With scalar-relativistic r²SCAN, we obtain for a pair of neutral Y and Zr atoms in vacuum (most stable electronic state found, plus sign indicates excess positive charge on the Zr side) a permanent dipole moment (PDM) at R = 1.3 Å of -0.04 D, a permanent dipole moment (PDM) at R = 1.4 Å of -0.13 D, a permanent dipole moment (PDM) at R = 1.5 Å of -0.28 D, a permanent dipole moment (PDM) at R = 1.6 Å of -0.45 D, a permanent dipole moment (PDM) at R = 1.8 Å of -0.86 D and a permanent dipole moment (PDM) at R = 2 Å of -1.07 D.
With ωB97X-D3(BJ), we obtain for gaseous Ti(N(CH3)2)3(NH2NH) a molecular dipole moment of 2.45 D.
Calculations on gaseous Zn(acac)2(PH3) (acac: acetylacetonato) with PBE0-D3(BJ) yield a μ of 0.60 D, an energy of the highest-lying occupied molecular orbital of -6.71 eV, a calculated E_LUMO − E_HOMO of 5.39 eV, a ZPVE of 658.7 kJ mol⁻¹, a standard molar entropy at 298 K of 661 J/(mol K) and a calculated harmonic wavenumber of the strongest IR absorption band of 1643 1/cm.
With ωB97X-D3(BJ), we obtain for gaseous Rh(CH2CHCH2)2(N(CH3)2) a molecular dipole moment of 1.62 D.
With PBE0-D3(BJ), we obtain for gaseous ZnH(OiPr) a μ of 0.97 D, an energy of the highest-lying occupied molecular orbital of -7.35 eV, a calculated E_LUMO − E_HOMO of 6.90 eV, a ZPVE of 273.6 kJ mol⁻¹, a standard molar entropy at 298 K of 349 J/(mol K) and a calculated harmonic wavenumber of the strongest IR absorption band of 1201 1/cm.
With ωB97M-V without VV10//ωB97X-D3(BJ), we obtain for gaseous RhOI (name: iodooxorhodium) a molecular dipole moment of 2.69 D.
Calculations on a pair of neutral H and Cl atoms in vacuum (most stable electronic state found, plus sign indicates excess positive charge on the Cl side) with scalar-relativistic r²SCAN yield a permanent dipole moment (PDM) at R = 0.6 Å of -0.57 D, a permanent dipole moment (PDM) at R = 0.7 Å of -0.63 D, a permanent dipole moment (PDM) at R = 0.8 Å of -0.69 D, a permanent dipole moment (PDM) at R = 0.9 Å of -0.76 D, a permanent dipole moment (PDM) at R = 1 Å of -0.84 D and a permanent dipole moment (PDM) at R = 1.1 Å of -0.93 D.
With ωB97M-V without VV10//ωB97X-D3(BJ), we obtain for gaseous Hf(tBu)Cl3 (name: (tert-butyl)trichlorohafnium) a molecular dipole moment of 1.78 D.